Within PBEsol, TaNbMoP3 (Amm2) (uniaxial strain ε = -2% along [100]) is found to have a DOS near EF (about ±0.4 eV) of 0.343 states/eV per atom, an elastic strain energy of 5.728 meV/atom and a uniaxial normal stress (compression negative) of -6.287 GPa. Experimentally, unstrained Fe3O4 (Fd-3m) has an ordered moment of 4 μB (powder, for Fe, 298 K, A (tetrahedral) site, room temperature uncertain). Within PBEsol, magnetite (ferroferric oxide) (Fd-3m) (+1.2% equibiaxial strain in (001)) (remark: not the ground state) is found to have a DOS near EF (about ±0.4 eV) of 1.044 states/eV per atom, a near-EF spin polarization of -27.89 % and a maximum atom-resolved spin moment of 3.674 Bohr magnetons. C14 TiZn2 (P6_3/mmc) (+3% equibiaxial strain in (0001), other strain components zero) was studied in PBEsol (remark: doubtful), where its DOS near EF (about ±0.4 eV) equals 1.129 states/eV per atom. Ta5Pt3Si8 (Pm) (+2.25% equibiaxial strain in (001), other strain components zero) was studied in PBEsol, where its DOS near EF (about ±0.4 eV) equals 0.429 states/eV per atom, its elastic strain energy equals 18.31 meV/atom and its average of the two in-plane principal stresses (tension taken as positive) equals 8.167 GPa. Pb3ZrNb2O9 (Cm) was studied in PBE, where its DOS near EF (about ±0.4 eV) equals 0.297 states/eV per atom. Within revPBE, HfNbV2S8 (P2/m) (remark: doubtful: the cells may be in different spin or electronic states, so their differences needn't come from the stated change) is found to have a DOS near EF (about ±0.4 eV) of 0.617 states/eV per atom. Within PBE, MnZn4 (Im-3m) (remark: not the ground state; doubtful) is found to have a DOS near EF (about ±0.4 eV) of 0.727 states/eV per atom. Within LDA, cubic potassium cobalt trifluoride (remark: not the ground state; doubtful) is found to have a DOS near EF (about ±0.4 eV) of 0.770 states/eV per atom. Within PBE, WAl4 (Cm) (+0.5% equibiaxial strain in (010)) (remark: doubtful) is found to have a DOS near EF (about ±0.4 eV) of 0.285 states/eV per atom. MgTc4O8 (R-3m) (keeping the MgMn4O8 lattice) was studied in PBEsol, where its DOS near EF (about ±0.4 eV) equals 0.461 states/eV per atom. Within PBE, LaCrGe3 (P6_3/mmc) (NSP calculation) is found to have a DOS near EF (about ±0.4 eV) of 0.654 states/eV per atom and a total energy with respect to the ferromagnetically initialized calculation of 181.6 meV per Cr atom. Within PBEsol, TiTaO4 (I4_1md) is found to have a DOS near EF (about ±0.4 eV) of 0.469 states/eV per atom, a near-EF spin polarization of 55.95 % and a maximum atom-resolved spin moment of 0.565 Bohr magnetons. As measured, Mn3GaC (cubic perovskite type, Pm-3m) has an ordered moment of 1.8 μB (for Mn, 4.2 K, antiferromagnetic state, neutron diffraction). antiperovskite Mn3GaC (Pm-3m) (in the ferromagnetic phase) was studied in PBEsol, where its DOS near EF (about ±0.4 eV) equals 0.856 states/eV per atom, its near-EF spin polarization equals -26.79 % and its maximum atom-resolved spin moment equals 1.301 Bohr magnetons. Within LDA, MgCuO2 (P4mm) (at a pressure of 16 GPa) is found to have a DOS near EF (about ±0.4 eV) of 0.263 states/eV per atom. Within vdW-DF-C09, La2Ag3Pd3Al4 (Amm2) is found to have a DOS near EF (about ±0.4 eV) of 0.519 states/eV per atom. Within PBEsol, Ti2MoWFe8 (P3m1) (remark: doubtful) is found to have a DOS near EF (about ±0.4 eV) of 1.317 states/eV per atom, a near-EF spin polarization of 1.88 % and a maximum atom-resolved spin moment of 0.789 Bohr magnetons. Within LDA, RbMo2O6 (Fd-3m) is found to have a DOS near EF (about ±0.4 eV) of 0.484 states/eV per atom, a near-EF spin polarization of 26.19 % and a maximum atom-resolved spin moment of 0.187 Bohr magnetons. Within PBE, LaPt2B (P6_222) (+4.5% equibiaxial strain in (0001)) is found to have a DOS near EF (about ±0.4 eV) of 0.387 states/eV per atom, an elastic strain energy of 28.20 meV/atom and an average of the two in-plane principal stresses (tension taken as positive) of 5.116 GPa. Within PBE, Pd2LiBi (Fm-3m) is found to have a DOS near EF (about ±0.4 eV) of 0.436 states/eV per atom. V3TiS4Se4 (P-6m2) was studied in PBE, where its DOS near EF (about ±0.4 eV) equals 0.426 states/eV per atom, its near-EF spin polarization equals -4.99 % and its maximum atom-resolved spin moment equals 1.085 Bohr magnetons. Within PBEsol, Y3Au4 (R-3) is found to have a DOS near EF (about ±0.4 eV) of 0.593 states/eV per atom. HfTaSi3Ge (Cm) was studied in PBEsol, where its DOS near EF (about ±0.4 eV) equals 0.403 states/eV per atom. Within PBE, TaWMo2Si8 (I-4m2) is found to have a DOS near EF (about ±0.4 eV) of 0.245 states/eV per atom. LaThRu6B4 (P6/mmm) (-3% equibiaxial strain in (10-10)) was studied in PBEsol, where its DOS near EF (about ±0.4 eV) equals 0.695 states/eV per atom, its elastic strain energy equals 31.78 meV/atom and its average of the two in-plane principal stresses (tension taken as positive) equals -13.21 GPa.